Within N12, RhPdZnAl [P4mm, tetragonal] (under 3 GPa pressure) is found to have a softest optical mode frequency at q = 0 (negative if unstable) of 123.7 1/cm. Within DFT (PBEsol), Ag2In3 [P-3m1] is found to have a softest optical mode frequency at q = 0 (negative if unstable) of 52.17 1/cm. Mg2Hg3S4Se [R3m, rhombohedral] was studied in PET-OMAD-S (machine-learned potential), where its softest optical mode frequency at q = 0 (negative if unstable) equals 17.64 1/cm. Within PET-OMat-S+D3(BJ) (machine-learned potential), CaMg2NP [P4/mmm] is found to have a softest optical mode frequency at q = 0 (negative if unstable) of -123.0 1/cm. Sn5Se4Te [R-3m] (on the lattice of Pb5Se4Te) was studied in DFT (PBEsol), where its softest optical mode frequency at q = 0 (negative if unstable) equals -54.85 1/cm. Sr2FeAuP2 [P-6m2, hexagonal] was studied in hybrid DFT (HSE06) (remark: not the ground state; doubtful: the run may have ended in a false, metastable or unconverged electronic or spin state), where its softest optical mode frequency at q = 0 (negative if unstable) equals -240.2 1/cm. Within hybrid DFT (HSE06), Mg2YSi2 [P4/mmm, tetragonal] (-1.6% isotropic strain within the (001) plane) is found to have a softest optical mode frequency at q = 0 (negative if unstable) of 157.5 1/cm. Within MACE-MPA-0+D3(BJ) (machine-learned potential), Be2Zn3Se3Te2 [R3m, rhombohedral] is found to have a softest optical mode frequency at q = 0 (negative if unstable) of 34.79 1/cm. Within PET-MAD-S 1.6 (machine-learned potential), InAl3Sb2P2 [P3m1, trigonal] (uniaxial [1-100] strain of +1%) is found to have a softest optical mode frequency at q = 0 (negative if unstable) of 42.73 1/cm. BaSrCrTaO6 [F-43m, cubic] (under 8 GPa pressure) was studied in HSE12 (remark: not the ground state), where its softest optical mode frequency at q = 0 (negative if unstable) equals 82.38 1/cm. Na2ThAs2 [P-3m1, trigonal] (+2.4% isotropic strain within the (11-20) plane) was studied in LC-ωPBE, where its softest optical mode frequency at q = 0 (negative if unstable) equals 93.98 1/cm. Zn4Sn3GeN8 [P1, triclinic] was studied in hybrid DFT (HSE06), where its softest optical mode frequency at q = 0 (negative if unstable) equals 108.8 1/cm. SrCaO2 [P4/mmm] was studied in rigid-ion Morse (force field), where its softest optical mode frequency at q = 0 (negative if unstable) equals 124.3 1/cm. Within DFT (r2SCAN), CsAgI2 [P4/nmm, tetragonal] is found to have a softest optical mode frequency at q = 0 (negative if unstable) of 19.61 1/cm. Cd5SSeTe3 [R3m, rhombohedral] (uniaxial [0001] strain of -1.6%) was studied in Stillinger-Weber (force field), where its softest optical mode frequency at q = 0 (negative if unstable) equals 33.53 1/cm. Within optB88-vdW, P2Se3 [P-3m1, trigonal] is found to have a softest optical mode frequency at q = 0 (negative if unstable) of -35.96 1/cm. Within DFT (r2SCAN), HfCoZn [Cmcm] (+1.5% uniaxial strain along [100]) is found to have a softest optical mode frequency at q = 0 (negative if unstable) of 118.4 1/cm. TlNaCdO2 [C2/m, monoclinic] was studied in hybrid DFT (HSE06), where its softest optical mode frequency at q = 0 (negative if unstable) equals 27.80 1/cm. Within hybrid DFT (HSE06), ScZrRuCo [F-43m] (on the lattice of ScZrRuIr) (remark: doubtful: the cells may be in different spin or electronic states, so their differences needn't come from the stated change) is found to have a softest optical mode frequency at q = 0 (negative if unstable) of 172.1 1/cm. Within DFT (r2SCAN), LiNbO3-type ZnSnO3 (+1% isotropic strain within the (11-20) plane) is found to have a softest optical mode frequency at q = 0 (negative if unstable) of 104.9 1/cm, a mean clamped-ion dielectric constant of 4.362 and a directionally averaged long-wavelength refractive index of 2.089. CuAl3 [Pm-3n, cubic] was studied in PET-OMAD-S (machine-learned potential), where its softest optical mode frequency at q = 0 (negative if unstable) equals 34.53 1/cm. Within DFT (PBEsol), LuMo5 [P4/mmm, tetragonal] (in the LaMo5 lattice) is found to have a softest optical mode frequency at q = 0 (negative if unstable) of 60.64 1/cm. PtSb2 [Fm-3m, cubic] was studied in optB86b-vdW, where its softest optical mode frequency at q = 0 (negative if unstable) equals 109.2 1/cm. WAlO4 [C2/m, monoclinic] was studied in GAM, where its softest optical mode frequency at q = 0 (negative if unstable) equals 140.5 1/cm.